Q: What does OFR2 give for the (110) surface of IrRh2Al3 [P4/mmm] (8.4 Å film) (remark: doubtful: it includes the strain energy of another functional's geometry)?
A: The γ_surf is 2.0 J/m^2.

Q: What does hybrid DFT (HSE06) give for the Th₂N₂Se(112̄0) surface [#164] (4.0 Å film)?
A: The γ_surf is 1.1 J/m^2.

Task: estimate the PET-OMAD-S (machine-learned potential) result for the (100) surface of K2S3 [Cmc21] (3.6 Å film).
Answer: γ_surf 0.3 J/m^2

Task: estimate the DFT (r2SCAN) result for the ordered Cd₀.₂Hg₀.₈Te(100) surface [#44] (9.2 Å film).
Answer: γ_surf 0.2 J/m^2

Task: estimate the DFT (PBEsol) result for the (010) surface of KLiO [Cmce] (9.5 Å film).
Answer: γ_surf 0.9 J/m^2

Q: What does DFT (PBEsol) give for the Cs₃K₂AuAs₂(112̄0) surface [#166] (6.0 Å film)?
A: The γ_surf is 0.2 J/m^2.

Task: estimate the r2SCAN+rVV10 result for the (10-10) surface of Sc3RuAl3Sn2 [P-62m] (12.0 Å film).
Answer: γ_surf 1.4 J/m^2

Task: estimate the rMS-RPBEl result for the Ti₂MoGe₆(001) surface [#21] (20.1 Å film) (remark: doubtful: it includes the strain energy of another functional's geometry).
Answer: γ_surf 1.6 J/m^2

Q: What does DFT (r2SCAN) give for the RhPdZnGa(110) surface [#99] (6.4 Å film)?
A: The γ_surf is 1.4 J/m^2.

Q: What does OFR2 give for the Pd₃AuSn(001) surface [#15] (9.2 Å film) (remark: doubtful: it includes the strain energy of another functional's geometry)?
A: The γ_surf is 1.2 J/m^2.

Q: What does PET-OMAD-S (machine-learned potential) give for the Mg₆Ga₂N(111) surface [#225] (14.9 Å film)?
A: The γ_surf is 0.7 J/m^2.

Task: estimate the hybrid DFT (HSE06) result for the RbLiO(010) surface [#62] (8.7 Å film) (remark: doubtful: it includes the strain energy of another functional's geometry).
Answer: γ_surf 0.6 J/m^2

Q: What does SevenNet-l3i5 (machine-learned potential) give for the Ga₃AlAs₂Sb₂(010) surface [#8] (4.2 Å film)?
A: The γ_surf is 0.4 J/m^2.

Task: estimate the HSE12s result for the YRuSb₂(100) surface [#129] (13.0 Å film) (remark: doubtful: it includes the strain energy of another functional's geometry).
Answer: γ_surf 1.2 J/m^2

Q: What does DFT-LDA give for the (311) surface of YbAl3 [Pm-3m] (7.6 Å film) (remark: doubtful: it includes the strain energy of another functional's geometry)?
A: The γ_surf is 1.2 J/m^2.

Q: What does DFT (r2SCAN) give for the YNi₄Sb₂(100) surface [#136] (11.1 Å film)?
A: The γ_surf is 1.2 J/m^2.

Q: What does MEAM (force field) give for the (11-20) surface of Pt3Cu4 [R3m] (4.0 Å film)?
A: The γ_surf is 1.7 J/m^2.

Q: What does DFT (r2SCAN) give for the Sn₃AsTe₂(110) surface [#139] (12.1 Å film)?
A: The γ_surf is 0.2 J/m^2.

Task: estimate the hybrid DFT (HSE06) result for the CaMg₃Cu₃(0001) surface [#176] (6.3 Å film) (remark: doubtful: it includes the strain energy of another functional's geometry).
Answer: γ_surf 0.9 J/m^2

Task: estimate the SG4 result for the (001) surface of Ti2Sn [Pnma] (17.1 Å film) (remark: doubtful: it includes the strain energy of another functional's geometry).
Answer: γ_surf 2.0 J/m^2

Task: estimate the SevenNet-l3i5 (machine-learned potential) result for the (010) surface of GaO [Immm] (4.0 Å film).
Answer: γ_surf 0.3 J/m^2

Task: estimate the WC result for the (100) surface of RbK2OsO4 [I-4m2] (12.7 Å film) (remark: doubtful: it includes the strain energy of another functional's geometry).
Answer: γ_surf 0.5 J/m^2

Task: estimate the DFT (PBEsol) result for the TiWCr₂N₂(110) surface [#99] (8.3 Å film).
Answer: γ_surf 2.1 J/m^2

Task: estimate the DFT-LDA result for the Rb₂PdBr₄Cl₂(101) surface [#139] (17.6 Å film) (remark: doubtful: it includes the strain energy of another functional's geometry).
Answer: γ_surf 0.1 J/m^2